Computed values

cubic Pd(100) on a cubic Sc2O3(110) substrate by r2SCAN+rVV10 with HSE06 band edges (remark: this method failed a lab check: a barrier's change between two metals on one substrate) → n-type Schottky barrier height 2.90 eV, p-type Schottky barrier height 2.79 eV
rhombohedral KSmS2(10-14) on monoclinic Ga2O3(100) by r2SCAN+rVV10 with HSE06 band edges (remark: 4f levels left out) → barrier height for holes going from KSmS2 to Ga2O3 2.15 eV, barrier height for electrons going from Ga2O3 to KSmS2 1.07 eV
Cr3Si on SiGe(110) by r2SCAN with HSE06 band edges → n-type Schottky barrier height 0.443 eV, p-type Schottky barrier height 0.592 eV
orthorhombic La3TaO7(001) on cubic Rb2O(110) by r2SCAN+rVV10 with HSE06 band edges → barrier height for holes going from La3TaO7 to Rb2O -1.42 eV, barrier height for electrons going from Rb2O to La3TaO7 0.766 eV
P63/mmc Nb2AlC(0001) on P21/m Pt6Si5(001) by r2SCAN+rVV10 → work of separation W_sep 4.94 J/m^2, shortest nearest-neighbour distance across the interface 2.50 Å, Φ(Nb2AlC) − Φ(Pt6Si5) -0.171 eV
Pm-3m LaPd3(100) on P63/mmc AuSn(10-10), fit 2 by r2SCAN+rVV10 → work of separation W_sep 2.72 J/m^2, shortest nearest-neighbour distance across the interface 2.46 Å, Φ(LaPd3) − Φ(AuSn) 0.501 eV
cubic Pt3Al, partner: Al(001), face: (1 0 0) by r2SCAN+rVV10 → r2SCAN+rVV10 work of adhesion Wad with Al(001) 5.65 J/m^2
tetragonal MgGeAs2(100)/rhombohedral CuAlO2(01-12) by r2SCAN+rVV10 → work of separation W_sep 0.789 J/m^2, shortest nearest-neighbour distance across the interface 1.89 Å, potential step due to the interface dipole 0.126 eV